Simulation summary

rhombohedral Sn6CuPd [R-3, rhombohedral] was studied in BLYP, where its theoretical band gap equals 0.0 eV.